Calculations on e + CF₃OCH₃ → F + CH₃OCF₂+ + 2e (dissociative ionization, gas phase) (parent molecule: methyl trifluoromethyl ether) with r2SCAN-D4//ωB97X-D3(BJ) yield a thermochemical threshold energy at 0 K of 12.60 eV. Calculations on WO(OH)⁻ formation by electron attachment to gas-phase WO₂(OH) with loss of a neutral oxygen atom with r2SCAN-D4//ωB97X-D3(BJ) (remark: not checked against measurements; a ground state's spin is unsure) yield a thermochemical threshold energy at 0 K of 6.31 eV. Calculations on the gas-phase dissociative ionization e⁻ + CuF(vtms) → CuF + SiMe3(vinyl)⁺ + 2 e⁻ (vtms: vinyltrimethylsilane) with r2SCAN-D4//ωB97X-D3(BJ) (remark: not checked against measurements) yield a thermochemical threshold energy at 0 K of 11.21 eV. Calculations on the gas-phase dissociative electron attachment e⁻ + Ni(MeCp)F → NiF + MeCp⁻ with B2GP-PLYP-D3(BJ)//ωB97X-D3(BJ) (remark: not checked against measurements) yield a thermochemical threshold energy at 0 K of 1.46 eV. With CCSD(T)//ωB97X-D3(BJ), we obtain for the gas-phase dissociative electron attachment e⁻ + AsH2I → AsHI + H⁻ (remark: not checked against measurements) a thermochemical threshold energy at 0 K of 2.20 eV. With ωB97M-V//ωB97X-D3(BJ), we obtain for the gas-phase dissociative ionization e⁻ + TiCl3(NEtMe) → TiCl3⁺ + NEtMe + 2 e⁻ (remark: not checked against measurements) a thermochemical threshold energy at 0 K of 12.07 eV. Calculations on the gas-phase dissociative electron attachment e⁻ + AcOEt → CH3CH2OCO⁻ + CH3 (parent molecule: ethyl acetate) with CCSD(T)//ωB97X-D3(BJ) (remark: not checked against measurements) yield a thermochemical threshold energy at 0 K of 2.63 eV. Calculations on e + AlHI → H + AlI+ + 2e (dissociative ionization, gas phase) with r2SCAN-D4//ωB97X-D3(BJ) (remark: not checked against measurements) yield a thermochemical threshold energy at 0 K of 10.30 eV. Calculations on the electron-induced loss of a singly charged oxygen cation from gas-phase FeO₂ leaving neutral FeO and 2 free electrons with B2GP-PLYP-D3(BJ)//ωB97X-D3(BJ) (remark: not checked against measurements; a ground state's spin is unsure) yield a thermochemical threshold energy at 0 K of 17.91 eV. With PBE0-D3(BJ)//ωB97X-D3(BJ), we obtain for the gas-phase DEA reaction Si(CF₃)Cl₃ + e⁻ → Si(CF₃)Cl₂ + Cl⁻ (remark: not checked against measurements) a thermochemical threshold energy at 0 K of 1.10 eV. Calculations on the gas-phase dissociative electron attachment e⁻ + SiMe3(nPr) → SiMe2(nPr) + CH3⁻ with ωB97M-V//ωB97X-D3(BJ) (remark: not checked against measurements) yield a thermochemical threshold energy at 0 K of 3.99 eV. With B2GP-PLYP-D3(BJ)//ωB97X-D3(BJ), we obtain for the gas-phase dissociative ionization e⁻ + SeCl(NCO) → Se(NCO)⁺ + Cl + 2 e⁻ (remark: not checked against measurements) a thermochemical threshold energy at 0 K of 11.41 eV. Calculations on the electron-induced loss of a singly charged oxygen cation from gas-phase FeO(OH) leaving neutral Fe(OH) and 2 free electrons with PBE0-D3(BJ)//ωB97X-D3(BJ) (remark: not checked against measurements; a ground state's spin is unsure) yield a thermochemical threshold energy at 0 K of 18.21 eV. Calculations on e + FeCl(CO)₄ → Cl + Fe(CO)₄+ + 2e (dissociative ionization, gas phase) with ωB97M-V//ωB97X-D3(BJ) (remark: not checked against measurements; a ground state's spin is unsure) yield a thermochemical threshold energy at 0 K of 10.20 eV. Calculations on the gas-phase dissociative electron attachment e⁻ + ZnH(SiH3) → ZnH + SiH3⁻ with B2GP-PLYP-D3(BJ)//ωB97X-D3(BJ) (remark: not checked against measurements) yield a thermochemical threshold energy at 0 K of 1.65 eV. Calculations on the gas-phase dissociative ionization e⁻ + TiCl3(NHMe) → TiCl2(NHMe)⁺ + Cl + 2 e⁻ with PBE0-D3(BJ)//ωB97X-D3(BJ) (remark: not checked against measurements) yield a thermochemical threshold energy at 0 K of 11.83 eV. Calculations on the fragmentation of gaseous Ru(O₂CH)₂ into Ru(O₂CH) and O₂CH⁻ upon electron capture with r2SCAN-D4//ωB97X-D3(BJ) (remark: not checked against measurements) yield a thermochemical threshold energy at 0 K of 1.24 eV. With r2SCAN-D4//ωB97X-D3(BJ), we obtain for the gas-phase ion-pair formation e⁻ + SiClI → SiCl⁺ + I⁻ + e⁻ (remark: not checked against measurements) a thermochemical threshold energy at 0 K of 7.44 eV. With PBE0-D3(BJ)//ωB97X-D3(BJ), we obtain for the gas-phase ion-pair formation e⁻ + BMe2(NMe2) → BMe(NMe2)⁺ + CH3⁻ + e⁻ (remark: not checked against measurements) a thermochemical threshold energy at 0 K of 10.02 eV. Calculations on the gas-phase dissociative ionization e⁻ + GaMe(OtBu) → Ga(OtBu)⁺ + CH3 + 2 e⁻ with B2GP-PLYP-D3(BJ)//ωB97X-D3(BJ) (remark: not checked against measurements) yield a thermochemical threshold energy at 0 K of 9.64 eV. With r2SCAN-D4//ωB97X-D3(BJ), we obtain for the gas-phase dissociative electron attachment e⁻ + TiCp(NH2)2 → TiCp(NH2) + NH2⁻ (remark: not checked against measurements) a thermochemical threshold energy at 0 K of 3.29 eV. Calculations on the gas-phase dissociative electron attachment e⁻ + Al(iPr)2 → Al(iPr) + iPr⁻ with r2SCAN-D4//ωB97X-D3(BJ) (remark: not checked against measurements) yield a thermochemical threshold energy at 0 K of 1.95 eV. Calculations on the reaction GeCl₃(NCO)(g) + e⁻ → GeCl₃(g) + NCO⁺(g) + 2e⁻ with ωB97M-V//ωB97X-D3(BJ) (remark: not checked against measurements) yield a thermochemical threshold energy at 0 K of 15.52 eV. With r2SCAN-D4//ωB97X-D3(BJ), we obtain for the gas-phase dissociative ionization e⁻ + MoCp2Me2 → MoCpMe2 + Cp⁺ + 2 e⁻ (remark: not checked against measurements; a ground state's spin is unsure) a thermochemical threshold energy at 0 K of 11.63 eV.